{"formula": "Ba6MgNi2W3O18", "sg": "I4/mmm", "xc": "r²SCAN", "magnetic moment per atom [Bohr magnetons per atom]": 0.0}
{"formula": "2H-YCuO2", "sg": "P63/mmc", "xc": "r²SCAN", "splitting between the spin-up and spin-down conduction band minima [eV]": 0.00, "energy of the next band above the CBM at the same k-point, relative to the CBM [eV]": 0.79, "smallest energy separation to the next band among states near the valence band maximum [eV]": 0.00, "hole effective mass in the lightest direction [mₑ]": 2.62, "effective hole mass mh* along the direction of largest mass [mₑ]": 11.94, "abs(Ev↑ − Ev↓) [eV]": 0.00}
{"formula": "PtTh2N2", "sg": "P-3m1", "xc": "r²SCAN+rVV10", "compression modulus [GPa]": 132}
{"formula": "Hf2BP(10-13) surface", "sg": "P6_3/mmc", "xc": "r²SCAN", "WF [eV]": 4.4}